| Formula | Symmetry | Method | Result |
|---|---|---|---|
| Sc₆AlTe₂ | No. 189 | r²SCAN | saturation magnetic polarisation J_s 0.087 T; spin polarization at the Fermi level 3 % |
| K₃PbPu₃S₈ | No. 166 | r²SCAN+rVV10 | saturation magnetic polarisation J_s 0.13 T; spin polarization at the Fermi level 17 % |
| Ti3Fe5 | P4/mmm | r²SCAN | saturation magnetic polarisation J_s 0.83 T; spin polarization at the Fermi level -20 % |
| Fr₂BaZn₃F₁₂ | No. 166 | r²SCAN | saturation magnetic polarisation J_s 0.077 T; spin polarization at the Fermi level -100 % |
| Ba2AlIrO6 | Fm-3m | r²SCAN | saturation magnetic polarisation J_s 0.19 T; spin polarization at the Fermi level -100 % |
| CaNbF₆ | No. 12 | r²SCAN | saturation magnetic polarisation J_s 0.077 T |
| Y₃Zn₃Sn₂ | No. 63 | r²SCAN | saturation magnetic polarisation J_s 0.090 T; spin polarization at the Fermi level 25 % |
| Sr₂FeN₂ | No. 2 | r²SCAN | saturation magnetic polarisation J_s 0.050 T |
| Mn₂Rh₃Sb | No. 164 | r²SCAN | saturation magnetic polarisation J_s 1.30 T; spin polarization at the Fermi level 95 % |
| Y₂MnGa₁₀ | No. 139 | r²SCAN | saturation magnetic polarisation J_s 0.12 T; spin polarization at the Fermi level -39 % |
| LaZrSn | No. 139 | r²SCAN | saturation magnetic polarisation J_s 0.24 T; spin polarization at the Fermi level 23 % |
| Zr3NbPd2 | P4/mmm | r²SCAN | saturation magnetic polarisation J_s 0.045 T; spin polarization at the Fermi level 9 % |